DFT results

| Formula | Symmetry | System | Method | Remark | Result |
|---|---|---|---|---|---|
| Pbca-Hf0.5Zr0.5O2 (antipolar orthorhombic polymorph) | - | in-plane cell vectors of the polar phase's (001) plane scaled by +3% biaxial strain, own orientation of lowest energy, one special quasi-random Hf16Zr16O64 cell | r2SCAN+rVV10 | - | volume per cation 34.32 Å³; σ_in-plane, mean (+ tensile, − compressive) 11.4 GPa |
| the reaction TaF5* + Al* → TaF4* + AlF* on Al-terminated Al3Ta(110) | - | - | r2SCAN+rVV10//rev-vdW-DF2 | the same calculation in rev-vdW-DF2 missed its lab check | E_TS − E_IS, with the reactants adsorbed separately as the initial state 0.82 eV |
| molybdenum-doped P6₃mc ZnO with 2.08% substitution on the zinc sublattice (8.8×10²⁰ dopant atoms/cm³) | - | neutral dopants in a periodic supercell, undoped r2SCAN lattice parameters, without SOC | DFT (r2SCAN) | not checked against measurements | mean energy of the third-lowest minority-spin Mo d level in the conduction band (above the valence band edge) 3.93 eV; bottom of the third-lowest minority-spin Mo d level in the conduction band (above the valence band edge) 3.74 eV; top of the third-lowest minority-spin Mo d level in the conduction band (above the valence band edge) 4.23 eV; filling of the third-lowest minority-spin Mo d level in the conduction band 0.0 %; share on Mo of the third-lowest minority-spin Mo d level in the conduction band 49 % |
| monoclinic (P21/c) HfO2 with Al on 6.25% of the cation sites and compensating vacancies on 1.56% of the O sites | - | clamped to the polar phase's (001) plane at +3% biaxial strain, in its own lowest orientation, one quasi-random Hf30Al2O63 cell | HSE06 on r2SCAN+rVV10 geometries | not checked against measurements | theoretical electronic band gap (counting any defect levels) 5.71 eV |
| β-trisilicon tetranitride | - | Re atom occupying a Si lattice site (ReSi), lowest-energy configuration for each charge state | DD-r2SCAN | the supercell may bias an open shell's anisotropy; not checked against measurements | dE_f/dε for biaxial strain in the (001) plane, tension positive, q = 0 -133 meV/%; rate of change of the formation energy with uniaxial-stress tensile strain along [100], q = 0, lowest value over orientations -106 meV/%; dE_f/dε for uniaxial stress ∥ [100] (ε > 0 in tension, q = 0, max. over orientations) 24 meV/% |
| Σ11 (441)/(-2-25)[1-10] asymmetric tilt grain boundary in fcc Cu | - | - | PBEsol + Landauer transport | the same calculation in r2SCAN missed its lab check; a lower structure may exist; may depend on the cell's size; the boundary changed form in its last relaxation | area-specific resistance 0.160 fΩ m²; mean reflection coefficient for electrons arriving from the (441) grain 16.6 %; mean reflection coefficient for electrons arriving from the (-2-25) grain 14.5 %; area-normalized Landauer conductance 0.9706 ×10¹⁵ S/m² |
| monoclinic P21/c HfO2 with 9.38% cation-site Cd doping and 4.69% of O sites vacant for charge compensation | - | fully relaxed, single Hf29Cd3O61 SQS | DFT (r2SCAN) | - | mean static relative permittivity at constant strain 17.9; ε_min^S (static, smallest principal value) 15.5; intermediate principal static dielectric constant at constant strain 18.4; largest eigenvalue of the static dielectric tensor at fixed strain 19.7 |
| gaseous SnMe3(O2CH) | - | - | PBE0-D3(BJ) | - | Sn-C bond length (central atom to ligand) 2.129 angstrom; shortest centre–ligand Sn–O bond length 2.074 angstrom; largest Sn-O separation between central Sn and a ligand O 2.865 angstrom; IAO atomic charge at the Sn centre 1.36 e; q(Sn) of the central atom from Bader analysis 1.79 e |
| In,Ta-codoped polar orthorhombic Hf0.5Zr0.5O2 (Pca2₁) with 12.5% In and 12.5% Ta on the cation sites | - | cell and ions relaxed to zero stress, single Hf12Zr12In4Ta4O64 SQS cell, single-domain state, 1 along the long axis, 3 along P measured from the fluorite phase | DFT (PBEsol) | not checked against measurements | C44 82 GPa; C55 78 GPa; C66 116 GPa |
| standard-density a-SiO2 network prepared by the bond-switch technique | - | reaction Si-O + NH3 → Si-NH2 + H-O of one molecule with one Si-O bond, at a typical Si–O–Si linkage of 132°, breaking bond 1.61 Å, target Si bonded to 4 O, leaving O to 2 Si | transition-state theory on r2SCAN+rVV10 | not checked against measurements; the glass is a bond-switching model; the attacked bond doesn't fully break; no tunnelling or back reaction | log10 of the frequency factor in s⁻¹ at 900 °C, zero-point term included 10.9 |
| amorphous Al2O3 surface at a coverage of 7.2 OH per nm² | - | O atom (bonded to O and Al of the surface) of reacted atomic O (turned into HO2 (with OH from the slab, on Al)), θ = 0.90 nm⁻² | r2SCAN ΔSCF on r2SCAN+rVV10 geometries | one small patch, and a learned potential made the glass; the surface is metastable, as it has a lower form; other products may be lower; less sure, as electrons probably drifted into a level that the hole pulls down | O 1s binding energy (referenced to the vacuum level of the adsorbate-free surface, calibrated to one measured line) 537.33 eV; O 1s BE shift from the substrate signal 1.30 eV; ΔBE_final(O 1s) vs. substrate peak 0.62 eV |
| amorphous InGaZnO_x (In/Ga/Zn molar ratio 1/1/2) | - | O atom (bonded to 2 In and 1 Ga; 3.74 Å from the defect) at interstitial H (charge -1; as H on metal; nearest metals Zn at 1.7 Å, Zn at 1.8 Å, Ga at 2.2 Å, Zn at 2.9 Å and Zn at 3.1 Å) | LAK on r2SCAN geometries | such values missed their lab check; a learned potential made the glass; usually not the lowest form at this charge; includes a lasting rearrangement of the glass | ¹⁷O quadrupole coupling C_Q (eQV_zz/h) 4.06 MHz |
| S at the asymmetric 104° grain boundary (2 -3 5)/(-1 0 -1) in MnP-type NiSi | - | lowest-energy solute arrangement identified, 3.16 per nm² | DFT (r2SCAN) | the solute changed the boundary's structure; a lower structure may exist | shortest S–Ni interatomic distance 2.18 angstrom; ⟨q_Bader⟩ of solute S -0.92 e; average Voronoi volume of the S solute atoms 15.6 Å³ |
| Cu on the Sc site at the coincidence interface between Al3Sc(111) and O-terminated α-quartz SiO2(0001) | - | 1 solute per 0.87 nm², 3:4 surface unit cell match, twist angle 30°, SiO2 strain 1.7% and 1.7% | DFT (PBEsol) | not checked against measurements; an idealized interface, with no sites tried inside the SiO2; the partner has distorted; a lower structure may exist; the solute relaxes over 1 Å off that site | energy of the solute at its most stable segregation site minus that on a substitutional site in bulk Al3Sc -0.85 eV |
| CH3CH2CH2CH2 adsorbate on the Al/Ni-terminated NiAl(110) facet | - | - | RPBE//rev-vdW-DF2 | the same calculation in rev-vdW-DF2 missed its lab check | formation energy ΔE_f with respect to gaseous CH4 and H2 3.94 eV |
| slab model of the orthorhombic Pca21 HfO2 (001) surface (free-standing, 4 cation layers) | - | c as the polar axis, uptake of 2 H2O per surface in a 26 Å² cell | HSE06 on r2SCAN+rVV10 geometries | not checked against measurements; includes the effect of the field from its faces' net charge; it may have no barrier to the lower form; only metastable | surface excess energy per unit area relative to the parent crystal and gaseous H2O at 0 K, averaged over both sides 0.110 J m-2; relative energy ΔE taking the bulk m-phase (P21/c) and isolated H2O at 0 K as zero 117.5 meV per cation |
| short-circuited Cr/PbTiO3/Cr heterostructure (tetragonal P4mm film, all layers (001)-oriented) | - | 17 cation layers, TiO2-terminated, bcc Cr strained to match the film, abrupt interfaces, single domain | r2SCAN+rVV10 | not checked against measurements | minor principal strain imposed on the electrode to fit the film (positive in tension) -2.8 %; max. principal electrode strain for lattice matching to the film (tensile > 0) -2.8 % |
| second transition state for Si–Ge bond breaking in SiGe wet etching by aqueous F⁻ (cluster model Si(GeH3)F2-GeH3) | - | 3 further explicit waters, etchant at 1 mol/L, associative path; at this point: Si-Ge breaks | B3LYP-D4/C-PCM | - | internuclear distance of the scissile Si–Ge bond to the leaving group 3.522 angstrom; modulus of the imaginary frequency ω_i 41 cm-1 |
| Ir(OH)3(g) dissociating to Ir(OH)2(g) and OH(g) | - | - | PBE0-D3(BJ)//ωB97X-D3(BJ) | not checked against measurements; a ground state's spin is unsure | bond dissociation energy (BDE) at 0 K 3.24 eV |
| indium monophosphide | - | Ar interstitial (Ar_i), using elemental reference phases for the atomic chemical potentials | r2SCAN+rVV10 with HSE06 band edges | a lower state may be missing; not checked against measurements | defect formation energy E^f for a mid-gap Fermi level 3.72 eV; most stable charge state with the Fermi level at midgap 0.00 e |
| first Si-N cleavage intermediate (silicon nitride cluster model Si(NH2)2F-NHSiH3, etchant H3PO4, aqueous) | - | 4 further explicit waters, etchant at 1 mol/L, associative path; at this point: adduct | ωB97M-V/SMD//B3LYP-D4 | - | Wiberg bond index (WBI) for the Si-N bond to the departing group 0.79; partial charge on the central Si from IAO population analysis 1.80 e; IAO partial charge of the leaving nitrogen atom -1.18 e; Wiberg bond index of the newly formed Si–O bond 0.59 |
| reaction SiC* → C* + Si* on Co/Si-terminated CoSi(100) | - | - | harmonic transition-state theory on RPBE//rev-vdW-DF2 | - | log10 of the forward rate coefficient in s⁻¹ at 200 °C 3.2; log10 of the forward rate coefficient in s⁻¹ at 300 °C 4.8; log10 of the forward rate coefficient in s⁻¹ at 400 °C 6.0 |
| monoclinic (P21/c) ZrO2 with Ge on 3.12% of the cation sites and uncompensated vacancies on 1.56% of the O sites | - | stress-free, one quasi-random Zr31GeO63 cell | r2SCAN+rVV10 | not checked against measurements | energy relative to the polar o-phase (Pca2_1) -23.3 meV per formula unit |
| Si | Fd-3m | ordered alloy with C on 1 of 8 Si sites, neutral Si7C cell of symmetry P-43m, in tension along [111], other stresses relaxed | DFT (r2SCAN) | - | lateral strain ε_lat parallel to [1-10] at 1% axial extension -0.2 %; lateral strain ε_lat parallel to [1-10] at 2.5% axial extension -0.4 %; lateral strain ε_lat parallel to [1-10] at 5% axial extension -0.7 %; lateral strain ε_lat parallel to [1-10] at 7.5% axial extension -1.0 %; lateral strain ε_lat parallel to [1-10] at 10% axial extension -1.3 %; lateral strain ε_lat parallel to [1-10] at 11.8% axial extension -1.4 % |